Calculations on the CuAl (100) surface [Pnma] (Al termination above Cu) with r²SCAN yield an isotropic surface stress f (tensile positive) of -0.5 N/m. With r²SCAN, we obtain for the PrCoGa (100) surface [Pnma] (Pr termination above Co) an isotropic surface stress f (tensile positive) of 1.4 N/m. With r²SCAN, we obtain for the ScSn3 (010) surface [Cmcm] (2 Sn termination above Sc) an isotropic surface stress f (tensile positive) of 0.2 N/m. With r²SCAN, we obtain for the Ta7Nb2 (11-20) surface [P-3m1] (Ta7Nb2 termination above Ta7Nb2) an isotropic surface stress f (tensile positive) of 2.4 N/m. With r²SCAN, we obtain for the SrVN2 (110) surface [P2_1/c] (half a layer of V2N4 termination above SrV) an isotropic surface stress f (tensile positive) of 0.0 N/m. With r²SCAN, we obtain for the SrAg2 (001) surface [Imma] (2 Ag termination above Sr) an isotropic surface stress f (tensile positive) of 0.7 N/m. With r²SCAN, we obtain for the (01-12) surface of Y2CS [R-3m] (ending in Y over CS) (remark: The ionisation energy lies outside the usual range, so it may be wrong) an isotropic surface stress f (tensile positive) of 0.5 N/m. With r²SCAN, we obtain for the AgBiF4 (112) surface [I4_1/amd] (F termination above F and AgBi) an isotropic surface stress f (tensile positive) of 0.9 N/m.